Calculated properties

With DD-PBE0 on HSE06 geometries, we obtain for a vacancy of O in rutile SnO2 in P42/mnm (charge +1, spin 1/2, about C2v symmetry, nucleus: Sn with 6 O at 2.06 to 2.08 Å, 3.76 Å from the atom with the most spin, mean of 2 alike) (remark: the isotropic part lacks core polarization) an a<sub>iso</sub>(¹¹⁹Sn) of -169 MHz and an A<sub>dip</sub>(¹¹⁹Sn) (A∥ = A<sub>iso</sub> + 2A_dip) of -0.62 MHz.